Computed values

[HSE06] oxygen vacancy (V_O) in the vicinity of the β-Ga₂O₃(2̄01)/amorphous Al₂O₃ interface, 3.4 Å deep in the a-Al₂O₃ layer measured from interface 2, bonded to 3 Al (remark: one site in one model; this method missed its lab check): 27Al isotropic hyperfine interaction at the main spin-bearing atom, charge state +1 = 450.8 MHz